formula & system & theory & remark & log base 10 of the number of barrier crossings per second per open site from the gas at 25 °C and 1 Torr & log base 10 of the number of barrier crossings per second per open site from the gas at 250 °C and 1 Torr & log base 10 of the number of barrier crossings per second per open site from the gas at 600 °C and 1 Torr & base-10 logarithm of the first-order rate constant in s⁻¹ for reaction of the adsorbed reactant at 25 °C & base-10 logarithm of the first-order rate constant in s⁻¹ for reaction of the adsorbed reactant at 250 °C & base-10 logarithm of the first-order rate constant in s⁻¹ for reaction of the adsorbed reactant at 600 °C \\
\hline
amorphous SiO2 with a surface F coverage of 4.1 nm⁻² & etch step (*O)2SiF2 + ClF3(g) → (*O)SiF3 + *OClF2 (ClF3 breaking the Si-O back bond; once the site has reacted with 1 HF), at the Si that starts bonded to F at 1.56, F at 1.57, O at 1.60 and O at 1.60 Å, whose 1.60 Å bond breaks, 1.45 nm² cell & transition-state theory on r²SCAN+rVV10 & this method missed its lab check on barriers; a lower path may exist; one patch of a glass that a learned potential made; one site of one small amorphous model; the surface is metastable, as it has a lower form & -3.7 & -2.0 & -0.9 & 0.4 & 5.1 & 7.6 \\